At the DFT-LDA level, a sheet of tantalum disulfide shows a work function of 6.2 eV. At the rev-vdW-DF2 level, a sheet of cobalt ditelluride (two layers, parallel, Te over Te) shows a work function of 5.1 eV. At the PBE+D3(BJ)-ATM level, a sheet of MoSTe (two layers, parallel, Te over S) (remark: doubtful) shows a work function of 5.9 eV. At the PBE+D3(BJ) level, a sheet of titanium diselenide (two layers, parallel, Se over Ti) shows a work function of 5.3 eV.